Computed values

In4LaY [F-43m] by HSE03 -> Poisson's ratio (Hill average) 0.288, longitudinal speed of sound in a polycrystal 3.741 km/s, transverse speed of sound in a polycrystal 2.042 km/s, elastic Debye temperature 227.8 K